Simulation summary

When neutral antisite Co on the Pd sublattice (next to 5 Co, 3 Ni and 5 Pd) in Co₃Pd₂Ni₅ (space group #8) (relative to the pure elements, supercell of 30 atoms) is calculated with r2SCAN-L (remark: doubtful: it includes the strain energy of another functional's geometry), the formation energy is 0.02 eV.
When kieserite-type H₂NiSeO₅ is calculated with MS-B86bl, the largest spin moment on one atom is 1.691 μB and the median energy of the optical transitions is 9.329 eV.